formula & symmetry & case & method & remark & result \\
\hline
HfO₂ & Pca2₁ & V_Hf, charge -1, spin 1/2, about C1 symmetry, nucleus: Hf with 7 O at 2.06 to 2.39 Å, 3.23 Å from the atom with the most spin & HSE06 hybrid DFT & the state is in doubt; the electron may be partly the host's own & Voronoi spin population of the atom -0.003 electrons; d-projected spin magnetization within the atom's PAW sphere -0.002 electrons \\
amorphous InGaZnO4 & - & O atom (bonded to 1 In, 1 Ga and 1 Zn; 2.82 Å from the defect) at an O vacancy (charge 0; the missing O was bonded to 1 In, 1 Ga and 1 Zn; nearest metals In at 1.6 Å, Ga at 1.6 Å, Zn at 2.7 Å, Zn at 3.1 Å and Ga at 3.4 Å) & r2SCAN meta-GGA & not checked against measurements; a learned potential made the glass; with the core hole its sign may differ & initial-state ΔBE(O 1s) vs. the O mean in the defect-free film 0.08 eV; initial-state O 1s core-level shift (CLS) from the same atom's binding energy in the pristine structure 0.27 eV \\